Computed values

## PdYAs in P31m, no. 157
HSE06 results
calculated occupied-unoccupied gap: 0.059 eV

## Ga7P4As3 in Cm, neutral As-on-P antisite (site 2 of 4), 42-atom cell, from the pure elements
MACE-MPA-0+D3(BJ) (machine-learned potential) results
formation enthalpy: 0.14 eV